Computed values

| formula | symmetry | case | functional | result |
|---|---|---|---|---|
| Nb2Co2NiPtSi4 | C222 | - | MACE-MPA-0 (machine-learned potential) | volume 13.2 Å³ per atom |
| FeMoSi$_2$(001) slab | P2$_1$, no. 4 | 9.4 Å slab | GGA-PBEsol | work function 3.92 eV |
| CdZn$_2$Se$_3$ | P3m1, no. 156 | $\mathrm{In_{Cd}}$ (site 2 of 2), site fraction 1/6 | HSE | theoretical widest gap near the Fermi level 1.231 eV; theoretical gap between filled and empty levels 0.000 eV |
| HfZr(11$\bar{2}$0) slab | P$\bar{6}$m2, no. 187 | 9.6 Å slab | GGA-PBE | work function 3.16 eV |